Computed values

Formula, Symmetry, Theory, Cell volume per atom [Å^3/atom]
SnTeS4, P-3m1, r2SCAN+rVV10, 23.8